Calculated properties

At the LDA level, a sheet of Ga2TeS (remark: doubtful) shows a CBM depth below vacuum of 4.24 eV.